Crystal & Space group & Theory & Electronic DOS in a window of about ±0.2 eV centered on the Fermi energy [states/eV per atom] & Spin polarization around the Fermi energy [%] & Maximum atom-resolved spin moment [μB] \\
\hline
OsPt4Ni3 & I4/mmm & WC & 1.593 & -30.14 & 0.539 \\